{"formula": "unsupported 8-cation-layer HfO2 (-101) slab cleaved from the monoclinic P21/c phase", "case": "2 O replaced by 2 F apiece on each surface per 35 Å² cell", "xc": "one-shot HSE06 on r2SCAN+rVV10 orbitals and geometries", "remark": "not checked against measurements", "E_surf (mean of both faces, relative to the crystal and free HF and H2O at 0 K) [J m-2]": -0.5, "energy above the monoclinic bulk (space group P21/c), with HF and H2O referenced to the free molecules at 0 K [meV per cation]": -137.2, "formation energy of the F-substituted slab from the clean slab and HF with loss of H2O, per O replaced by 2 F (negative if favourable) [eV]": -2.143, "change in ionization potential relative to the bare film (from the bulk VBM, averaged over both surfaces) [eV]": 2.23}
{"formula": "Pbcn Hf0.5Zr0.5O2 (100) slab in vacuum (6 cation layers)", "case": "indexed on a 4.9 × 5.7 × 5.2 Å cell, Hf and Zr in alternate planes, in-plane lattice relaxed, with areas as cut, bare", "xc": "r2SCAN on r2SCAN+rVV10 geometries", "remark": "not checked against measurements", "E_surf (mean of both faces) [J m-2]": 1.9, "total energy relative to the bulk m-phase (P21/c) [meV per cation]": 706.6, "bulk energy of the parent phase with respect to monoclinic P21/c bulk [meV per cation]": 107.4, "vacuum-level difference ΔE_vac between the two sides (absolute value) [eV]": 0.00}
{"formula": "unsupported 8-cation-layer ZrO2 (110) slab cleaved from the monoclinic P21/c phase", "case": "1 O replaced by 2 Cl apiece on each surface per 39 Å² cell", "xc": "one-shot HSE06 on r2SCAN+rVV10 orbitals and geometries", "remark": "not checked against measurements", "E_surf (mean of both faces, relative to the crystal and free HCl and H2O at 0 K) [J m-2]": 0.5, "energy above the monoclinic bulk (space group P21/c), with HCl and H2O referenced to the free molecules at 0 K [meV per cation]": 153.9, "formation energy of the Cl-substituted slab from the clean slab and HCl with loss of H2O, per O replaced by 2 Cl (negative if favourable) [eV]": -2.070, "change in ionization potential relative to the bare film (from the bulk VBM, averaged over both surfaces) [eV]": 2.72}